Computed values

adsorbate layer of NH3 on NbSi2(10-12) with Si termination, supercell area of 1.53 nm² by rev-vdW-DF2 (remark: not checked against measurements) -> mean adsorption energy per adsorbate (negative if bound) (0.7 per nm²) -0.90 eV
amorphous phase of In-Ga-Zn-O with 5:1:3 cation stoichiometry, O atom (bonded to 3 In and 1 Zn; 3.13 Å from the defect) at an O vacancy holding one H (charge -1; as H on metal; the missing O was bonded to 1 Ga and 2 Zn; nearest metals Zn at 2.0 Å, Zn at 2.0 Å, Ga at 2.1 Å, In at 2.6 Å and Ga at 3.3 Å) by LAK on r²SCAN geometries (remark: such values missed their lab check; a learned potential made the glass; metals trap two of the electrons, and in HSE06 such forms are almost never as stable as charge +1) -> quadrupole coupling C_Q of ¹⁷O 2.42 MHz
neutral gas-phase V atom, lowest-energy spin-unrestricted solution found by scalar-relativistic Hartree-Fock -> net number of unpaired spins 3
Er-doped monoclinic ZrO2 (P21/c) with Er on 6.25% of cation sites and charge-compensating vacancies on 1.56% of O sites, stress-free, Zr30Er2O63 SQS supercell, one configuration by r²SCAN+rVV10 -> mean Bader charge of Er 2.21 e, mean Bader charge of Zr 2.68 e, mean Bader charge of O -1.35 e
hydroxylated α-Al2O3(0001) (15.3 bridging OH/nm²), surface O atom (bonded to H and 2 Al, and to Zr of the adsorbate; donating 2 H bonds to O; level with the adsorbate-free surface's top heavy atom; one of 3 alike) beside intact adsorbed ZrF4, adsorbed at a surface density of 0.73 × 10¹⁴ per cm² by HSE06 ΔSCF on r²SCAN+rVV10 geometries (remark: its lab check passed, but had no case like this) -> core-level O 1s binding energy (from the vacuum level of the adsorbate-free surface, calibrated to one measured line) 535.91 eV, core-level O 1s binding-energy shift (relative to the substrate's own line) 1.76 eV
gas-phase dissociative ionization e⁻ + MoCl2(NMe2) → MoCl2⁺ + NMe2 + 2 e⁻ by r²SCAN-D4//ωB97X-D3(BJ) (remark: not checked against measurements) -> thermochemical threshold energy at 0 K 11.81 eV
the gas-phase dissociative ionization e⁻ + FeF2(CO)3 → FeF2(CO)2 + CO⁺ + 2 e⁻ by B2GP-PLYP-D3(BJ)//ωB97X-D3(BJ) (remark: not checked against measurements) -> thermochemical threshold energy at 0 K 14.27 eV
otherwise clean GaN(10-10), band of the bend of GaH bonded to three N (mixed with the skeletal bend at NH bonded to three Ga; one mode per cell) at the reacting site before the step H* + H* → H2(g) (at two bonded surface atoms (Ga-H and N-H)), 1.3 nm² cell by r²SCAN+rVV10 (remark: not checked against measurements) -> infrared intensity (per cell, field normal to the surface) 5.8 km/mol
gas-phase reaction Sr(NEt2)2 → SrH(NEt2) + EtN=CHMe by ωB97M-V//PBE0-D3(BJ) (remark: not checked against measurements) -> reaction enthalpy at 298 K 151.1 kJ/mol, Gibbs energy of reaction at 298 K and 1 bar 95 kJ/mol, Gibbs energy of reaction at 500 K and 1 bar 54 kJ/mol, Gibbs energy of reaction at 700 K and 1 bar 12 kJ/mol
H-containing amorphous SiBCN (8 at.% H, simulated as Si28B24N54C8H10), one H2O molecule, at rest in the deepest energy well of a single cell, centered 1.93 Å from the closest atom of the undisturbed matrix, with a closest contact of 1.58 Å between H and N by r²SCAN+rVV10 (remark: the glass is a bond-switching model; for the intact gas, which may also react with the glass) -> Bader charge of the molecule -0.11 e, longest bond length in the molecule 1.038 Å, largest displacement of an atom of the glass 0.25 Å, strain energy of the glass 0.53 eV
Ca-doped polar orthorhombic ZrO2 (Pca2₁) with Ca on 3.12% of cation sites and charge-compensating vacancies on 1.56% of O sites, film constrained in plane to the (001) net of the polar phase, biaxially strained by +3%, own lowest-energy orientation, alloy modeled by one Zr31CaO63 SQS by r²SCAN+rVV10 (remark: not checked against measurements) -> shortest edge of the pseudocubic cell 4.976 Å, middle edge of the pseudocubic cell 5.217 Å, longest edge of the pseudocubic cell 5.431 Å
gas-phase reaction Zn(OEt)2 → ZnH(OEt) + MeCHO by r²SCAN-D4//PBE0-D3(BJ) (remark: not checked against measurements) -> activation enthalpy at 298 K (one step) 131.2 kJ/mol